[r2SCAN] tetragonal SrAu2Ge2 [I4/mmm]: average interband ε₂ between 800 and 2500 nm = 12
[r2SCAN] hexagonal YPd2 [P6/mmm]: average interband ε₂ between 800 and 2500 nm = 13
[r2SCAN] Ta3Ru5 [Pbam]: average interband ε₂ between 800 and 2500 nm = 37
[r²SCAN+rVV10] tetragonal Sr2SnSb4 [P-4m2]: average interband ε₂ between 800 and 2500 nm = 9.5